DFT results

N12 gives TaW$_2$B$_6$ (tantalum tungsten boride) (R-3m) (remark: doubtful: the cell and its end members may not have kept one structure) a ΔE$_{mix}$ vs. P6/mmm TaB$_2$ and P6/mmm WB$_2$ of -7.124 meV atom⁻¹.